First-principles data

wurtzite Al0.67Sc0.33N(0001) film sandwiched between two Mo(110) electrodes under short-circuit boundary conditions, 8 cation planes thick, ordered alloy with zigzag chains of the rarer cation, bcc Mo strained to fit the film, single domain, with Y in place of all the outermost cations at its top interface, polarized toward the top interface, planes counted from the interface that the polarization points away from by r2SCAN+rVV10 (remark: not checked against measurements; an interface reacted) → N(EF) in cation plane 1 0.041 per eV per cation, N(EF) in cation plane 2 0.0043 per eV per cation, N(EF) in cation plane 3 0.00054 per eV per cation, N(EF) in cation plane 4 0.00010 per eV per cation, N(EF) in cation plane 5 0.00041 per eV per cation, N(EF) in cation plane 6 0.0018 per eV per cation
MFM capacitor at 0 V (ferroelectric: Pca21 Hf0.5Zr0.5O2 (111), both electrodes: Ir (111)), 6 cation planes thick, ordered alloy, fcc Ir strained to fit the film, abrupt single-domain model, polarization counted from cubic fluorite, with 1 O added for each outermost cation at its top interface, polarized away from the top interface, planes counted from the interface that the polarization points away from by r2SCAN+rVV10 (remark: not checked against measurements) → N(EF) in cation plane 1 0.0094 per eV per cation, N(EF) in cation plane 2 0.00076 per eV per cation, N(EF) in cation plane 3 5e-05 per eV per cation, N(EF) in cation plane 4 0.00015 per eV per cation, N(EF) in cation plane 5 0.0032 per eV per cation, N(EF) in cation plane 6 0.054 per eV per cation
short-circuited metal/ferroelectric/metal stack of wurtzite Al0.67Sc0.33N (0001) on Mo(110), topped by Al(111), 8 cation planes thick, ordered alloy with zigzag chains of the rarer cation, bcc Mo and fcc Al strained to fit the film, abrupt single-domain model, polarized away from the top interface, planes counted from the interface that the polarization points away from by r2SCAN+rVV10 (remark: not checked against measurements; an electrode reconstructed) → N(EF) in cation plane 1 0.026 per eV per cation, N(EF) in cation plane 2 0.0031 per eV per cation, N(EF) in cation plane 3 0.00045 per eV per cation, N(EF) in cation plane 4 9.9e-05 per eV per cation, N(EF) in cation plane 5 0.00026 per eV per cation, N(EF) in cation plane 6 0.0013 per eV per cation
RuAl(110)/Pca2_1-Hf0.5Zr0.5O2(001)/RuAl(110) heterostructure under short-circuit boundary conditions, 8 cation planes thick, ordered alloy, CsCl-type RuAl strained to fit the film, abrupt single-domain model, polarization counted from cubic fluorite, with 1/2 O removed and 1/2 N added for each outermost cation at its top interface, polarized away from the top interface, planes counted from the interface that the polarization points away from by r2SCAN+rVV10 (remark: not checked against measurements) → N(EF) in cation plane 1 0.089 per eV per cation, N(EF) in cation plane 2 0.0048 per eV per cation, N(EF) in cation plane 3 0.00033 per eV per cation, N(EF) in cation plane 4 2.8e-05 per eV per cation, N(EF) in cation plane 5 3.9e-05 per eV per cation, N(EF) in cation plane 6 0.00046 per eV per cation
a shorted capacitor of polar (Pca21) ZrO2 (111) between Ru(0001) electrodes, 6 cation planes thick, hcp Ru strained to fit the film, abrupt single-domain model, polarization counted from cubic fluorite, polarized from bottom to top, with one O vacancy just above cation plane 1 from the bottom (by its place in the cubic fluorite), on a site that is fourfold in the bulk, one per 46 Å², neutral cell, planes counted from the interface that the polarization points away from by r2SCAN+rVV10 (remark: not checked against measurements) → N(EF) in cation plane 1 0.10 per eV per cation, N(EF) in cation plane 2 0.0059 per eV per cation, N(EF) in cation plane 3 0.00037 per eV per cation, N(EF) in cation plane 4 0.00035 per eV per cation, N(EF) in cation plane 5 0.0061 per eV per cation, N(EF) in cation plane 6 0.12 per eV per cation
a shorted capacitor of polar (Pca21) Hf0.5Zr0.5O2 (001) between Ru(0001) electrodes, 8 cation planes thick, ordered alloy, hcp Ru strained to fit the film, abrupt single-domain model, polarization counted from cubic fluorite, polarized from bottom to top, with one O vacancy in the outermost layer at the top interface, one per 79 Å², neutral cell, planes counted from the interface that the polarization points away from by r2SCAN+rVV10 (remark: not checked against measurements; the electrode is strained by up to 5.9%) → N(EF) in cation plane 1 0.060 per eV per cation, N(EF) in cation plane 2 0.0033 per eV per cation, N(EF) in cation plane 3 0.00021 per eV per cation, N(EF) in cation plane 4 1.9e-05 per eV per cation, N(EF) in cation plane 5 5.5e-05 per eV per cation, N(EF) in cation plane 6 0.00063 per eV per cation
a shorted capacitor of wurtzite AlN (0001) between Ti-ended TiN(111) electrodes, 8 cation planes thick, rock-salt TiN strained to fit the film, abrupt single-domain model, with 1/3 N added for each outermost cation at its top interface, polarized toward the top interface, planes counted from the interface that the polarization points away from by r2SCAN+rVV10 (remark: not checked against measurements) → N(EF) in cation plane 1 0.018 per eV per cation, N(EF) in cation plane 2 0.0011 per eV per cation, N(EF) in cation plane 3 0.00016 per eV per cation, N(EF) in cation plane 4 1.7e-05 per eV per cation, N(EF) in cation plane 5 2.4e-05 per eV per cation, N(EF) in cation plane 6 0.00022 per eV per cation
wurtzite Al0.67Sc0.33N(0001) film sandwiched between two Ni(111) electrodes under short-circuit boundary conditions, 8 cation layers thick, ordered alloy with zigzag minority-cation chains, fcc Ni strained to match the film, abrupt interfaces, single domain, layers numbered from the interface the polarization points away from by r2SCAN+rVV10 (remark: not checked against measurements) → N(EF) in cation plane 1 0.017 per eV per cation, N(EF) in cation plane 2 0.0028 per eV per cation, N(EF) in cation plane 3 0.00034 per eV per cation, N(EF) in cation plane 4 9.7e-05 per eV per cation, N(EF) in cation plane 5 0.00030 per eV per cation, N(EF) in cation plane 6 0.0014 per eV per cation
a shorted capacitor of wurtzite GaN (0001) between LaO-ended LaNiO3(001) electrodes, 8 cation planes thick, cubic perovskite LaNiO3 strained to fit the film, single domain, planes counted from the interface that the polarization points away from by r2SCAN+rVV10 (remark: not checked against measurements; an electrode reconstructed; an interface reacted) → N(EF) in cation plane 1 0.044 per eV per cation, N(EF) in cation plane 2 0.0028 per eV per cation, N(EF) in cation plane 3 0.00047 per eV per cation, N(EF) in cation plane 4 0.00027 per eV per cation, N(EF) in cation plane 5 0.00096 per eV per cation, N(EF) in cation plane 6 0.0044 per eV per cation
ferroelectric Pca2_1 HfO2(111) film sandwiched between Ru(0001) electrodes under short-circuit conditions, 10 cation planes thick, hcp Ru strained to fit the film, abrupt single-domain model, polarization counted from cubic fluorite, planes counted from the interface that the polarization points away from by r2SCAN+rVV10 (remark: not checked against measurements) → N(EF) in cation plane 1 0.11 per eV per cation, N(EF) in cation plane 2 0.0054 per eV per cation, N(EF) in cation plane 3 0.00026 per eV per cation, N(EF) in cation plane 4 1.9e-05 per eV per cation, N(EF) in cation plane 5 8.7e-07 per eV per cation, N(EF) in cation plane 6 7.7e-07 per eV per cation
short-circuited TiN(111)/Pca2_1-HfO2(001)/TiN(111) heterostructure with each electrode terminated by its Ti plane, 8 cation planes thick, rock-salt TiN strained to fit the film, abrupt single-domain model, polarization counted from cubic fluorite, with 1 O removed for each outermost cation at its top interface, polarized away from the top interface, planes counted from the interface that the polarization points away from by r2SCAN+rVV10 (remark: not checked against measurements) → N(EF) in cation plane 1 0.53 per eV per cation, N(EF) in cation plane 2 0.022 per eV per cation, N(EF) in cation plane 3 0.0022 per eV per cation, N(EF) in cation plane 4 0.00017 per eV per cation, N(EF) in cation plane 5 0.00013 per eV per cation, N(EF) in cation plane 6 0.0015 per eV per cation